Simulation summary

* hexagonal YCr in P6/mmm, #191: DFT-r2SCAN volume 28 Å³/atom
* orthorhombic Ca3Zn2O5 in Pbam, #55: DFT-r2SCAN formation energy -2.5 eV/atom